Computed values

r2SCAN+rVV10 run on W3Se2S4(0001) surface in P3m1, S termination above W, S, S, W, S and Se, from the bulk band edges finished: electron affinity = 4.26 eV